Computed values

Task: estimate the r2SCAN result for a Ga atom (bonded to 4 O; 2.08 Å from the defect) at an O vacancy (charge +2; the missing O was bonded to 1 In, 2 Ga and 1 Zn; nearest metals Ga at 2.1 Å, Ga at 2.2 Å, In at 2.5 Å, Zn at 2.8 Å and Ga at 3.7 Å) in low-density amorphous InGaZnO₄ (5.53 g/cm³) (remark: such values missed their lab check; a learned potential made the glass).
Answer: quadrupole coupling C_Q of ⁷¹Ga 24.6 MHz and field-gradient asymmetry η 0.41

Q: What does LAK on r²SCAN geometries give for a Ga atom (neighbours O at 1.86, 1.88, 1.91, 1.94 and 2.07 Å; nearest metal Ga at 2.80 Å; 2.57 Å from the defect) at interstitial H (charge +1; as a hydroxyl; nearest metals Ga at 2.5 Å, Ga at 2.6 Å, Ga at 2.6 Å, Ga at 3.2 Å and Ga at 3.3 Å) in a-Ga₂O₃ (remark: such values missed their lab check; a learned potential made the glass)?
A: The quadrupole coupling C_Q of ⁷¹Ga is -23.2 MHz and the field-gradient asymmetry η is 0.57.